Q: What does SG4 give for monoclinic ordered BeZnTe0.5S1.5 (Pm, No. 6)?
A: The ΔE_f is -0.7 eV per atom.